V-Cu compound VCu2 (space group P6/mmm) by DFT (PBEsol) (remark: without LO-TO splitting) -> top optical phonon 271 cm-1
SrAgO2 (space group C2/m), -1.2% uniaxial strain along [001] by r2SCAN meta-GGA (remark: without LO-TO splitting) -> top optical phonon 520 cm-1
Sc-Zr-Pd-Ga compound ScZrPd4Ga2 (space group P-6m2) by MACE-MPA-0 (machine-learned potential) (remark: without LO-TO splitting) -> top optical phonon 206 cm-1
calcium titanium oxide Ca2Ti3O8 (space group C2/m), pressure: 15 GPa by DFT (PBEsol) (remark: without LO-TO splitting) -> top optical phonon 745 cm-1